Calculated properties

α-cristobalite SiO2(101) slab with single (Q3) silanols at a coverage of 4.9 nm⁻², surface O atom (bonded to H and Si, and to Ga of the adsorbate; 0.1 Å above the adsorbate-free surface's top heavy atom) beside intact adsorbed Ga(NMe2)3, coverage 0.61 per nm² by PBEsol ΔSCF on r²SCAN+rVV10 geometries (remark: its lab check passed, but had no case like this; at best metastable, as a reacted form is lower) -> O 1s core-level binding energy (CLBE, from the surface's pre-adsorption vacuum level, aligned to one measured peak) 539.14 eV, ΔEB(O 1s) relative to the substrate line 1.20 eV